Computed values

| formula | symmetry | case | theory | remark | result |
|---|---|---|---|---|---|
| ZnS | Cm | Co replacing Zn (site 2 of 5), substitution level 1/15 | HSE06 | - | ΔE_sub 0.08 eV |
| FePd₉Sn₂ | P4/mmm | neutral Pd antisite on the Sn site, 24 atoms/cell | LDA | - | DOS within ~0.4 eV of EF 0.891 states/eV per atom; spin polarization near EF -14.69 %; total spin moment ms of the cell 8.417 μ_B; maximum spin magnetic moment on a single atom 3.209 μ_B |
| Ti₂TaNi(110) | P4/mmm | slab thickness = 4.2 Å | PBEsol+DMFT | - | maximum PM-phase persistent d-shell moment 0.281 μ_B; max. instantaneous d moment 1.673 μ_B; m*/m_band 1.235 |
| MgIn₇ | Fm-3m | neutral Mg antisite on the In site (next to 12 In), in the magnesium-rich limit, using a cell of 32 atoms | PBEsol | - | ΔEf -0.33 eV |
| ordered Mg₀.₃₇₅Cd₀.₁₂₅Zn₀.₅O | P3m1 | - | CAM-B3LYP | - | calculated largest energy gap near the Fermi level 5.134 eV; calculated HOMO-LUMO gap 5.134 eV |
| Sc₅Se₄ | I4/m | neutral Sc vacancy (4-fold site), 27 atoms/cell | r2SCAN | - | average outward relaxation of the first-neighbor shell around the defect -0.015 angstrom; largest displacement magnitude among host-lattice atoms 0.218 angstrom |
| Al₃PAsSb | P3m1 | Si replacing As (site 1 of 2), substitution level 1/8 | r2SCAN | - | calculated HOMO-LUMO gap 0.000 eV |
| RuIr₃Si₂ | Pmc2₁ | Ni replacing Si (10-fold site), doped with 6.25% nickel | r2SCAN+SOC | - | DOS within ~0.4 eV of EF 0.548 states/eV per atom |
| Al₃PAs₂ | Pm | Te replacing P (site 1 of 2), substitution level 1/8 | AM05 | doubtful: it includes the strain energy of another functional's geometry | ΔE_sub 1.19 eV |
| Sb2SSeI2 | Pm | sheet, 3 layers | TASK | doubtful | ionization potential 5.61 eV |
| ordered Ga₀.₂₅Al₀.₇₅P₀.₅As₀.₅ | P-4m2 | neutral Al antisite on the As site, 32 atoms/cell | HSE06 | - | calculated largest energy gap near the Fermi level 0.587 eV; calculated HOMO-LUMO gap 0.000 eV; maximum spin magnetic moment on a single atom 0.000 μ_B |
| Sr₃Cu₂Ga₇(100) | C2/m | slab thickness = 9.1 Å | r2SCAN | - | average nearest-neighbor distance 2.681 angstrom; film thickness measured between the outermost atomic centers 7.904 angstrom; smallest interatomic separation 2.406 angstrom |